Computed values

Sn2Pt2S3Se3Te2 (space group Pm); GGA-PBE (remark: doubtful: it includes the strain energy of another functional's geometry); energy of mixing from Pt4S3Se3Te2 and Sn4S3Se3Te2 in the Pm structure -30.32 meV/atom